First-principles data

Task: estimate the PBEsol on r²SCAN+rVV10 geometries result for free-standing Al2O3(001) (θ parent phase, C2/m, thickness of 6 cation layers) (indexed on a 11.8 × 2.9 × 5.6 Å cell, 2×1 cell, with 1 × (O added as a peroxide) on each face per 34 Å² cell) (remark: not checked against measurements).
Answer: specific surface energy (mean of both faces, relative to the crystal and free O2 at 0 K) 1.60 J/m², E_rel (refs. bulk R-3c α phase and free O2, 0 K) 380.0 meV per cation, energy of the crystal that it was cut from relative to the bulk α (corundum, R-3c) phase 94.7 meV per cation, energy change on O2 uptake by the bare film to form peroxide, per oxygen atom added (negative if favored) -1.595 eV and absolute vacuum-level difference between the two surfaces 0.00 eV

Task: estimate the HSE06 hybrid DFT result for B2 AuCd (after r2SCAN structural relaxation) (remark: the lattice has imaginary phonons at 295 K in one or more functionals).
Answer: ballistic conductance per unit area across the (001) plane 0.809 ×10¹⁵ S/m², ballistic conductance per unit area across the (110) plane 0.791 ×10¹⁵ S/m² and ballistic conductance per unit area across the (111) plane 0.827 ×10¹⁵ S/m²

Q: What does DFT (PBEsol) give for calcium-doped tetragonal Hf0.25Zr0.75O2 (space group P42/nmc) with Ca on 3.12% of its cation sites and compensating vacancies on 1.56% of its O sites (cell and ions relaxed to zero stress, single Zr24Hf7CaO63 SQS cell) (remark: not checked against measurements)?
A: The smallest pseudocubic lattice constant is 5.073 angstrom, the intermediate-length cell edge in the pseudocubic setting is 5.074 angstrom and the maximum pseudocubic lattice parameter is 5.166 angstrom.

Q: What does DFT (PBEsol) give for La substituting for Hf in amorphous HfO2 sandwiched between Pt(111) electrodes (interface 1, 2.6 Å from the electrode's outer plane, site bound to 6 O, 9.9×10¹³ /cm²) (remark: one site in one model; includes another atom's leaving its site; includes a wider rearrangement of the stack; another form of the defect shifts it differently; only its sign was checked against measurements)?
A: The electron barrier shift (positive for an increase in effective work function) is -0.02 eV.

Task: estimate the HSE06 on r²SCAN+rVV10 geometries result for the polar Pca2₁ phase of HfO2 with 3.12 cat.% Ca and compensating vacancies on 1.56% of O sites (cell and ions relaxed to zero stress, single Hf31CaO63 SQS cell) (remark: not checked against measurements).
Answer: calculated band gap (counting any defect levels) 5.21 eV

Task: estimate the HSE06 ΔSCF on r²SCAN+rVV10 geometries result for an In atom (in C2H8HfInO3; bonded to 2 C and 2 O) of the adsorbed product of the step Hf-O-H* + InMe3 → Hf-O-InMe2* + CH4 (earlier: HfCl4 binds at O-H and loses Cl as HCl, then H2O replaces the grafted group's Cl with OH, releasing HCl (three times)) on low-cristobalite SiO2 (101) facet terminated by single silanols at 4.9/nm² (at a coverage of 0.61/nm²) (remark: not checked against measurements; the product may have lower forms).
Answer: In 3d5/2 BE shift (ref. In with 3 C neighbors in InMe3 gas) 0.07 eV

Task: estimate the r²SCAN+rVV10 result for SnS-structured monolayer SnTe (ε_armchair = +4%, zigzag axis fixed, relaxed from a polar configuration) (remark: not checked against measurements).
Answer: shortest Sn–Te bond length for 5-coordinate Sn 2.90 angstrom and longest Sn–Te contact around Sn in 5-fold coordination 3.55 angstrom

Q: What does PBEsol ΔSCF on r²SCAN+rVV10 geometries give for an S atom (in F3S; bonded to 3 F, and to Ru of the surface) of reacted SF4 (split into F3S (on Ru) and F (on Ru)) on Ru(0001) with a quarter monolayer of atomic oxygen adsorbed at hcp hollows in a (2×2) arrangement (at a coverage of 0.99/nm²) (remark: not checked against measurements; other products may be lower)?
A: The S 2p3/2 binding energy shift relative to S bonded to 4 F in gas-phase SF4, with the work function of the adsorbate-free surface added is -4.77 eV.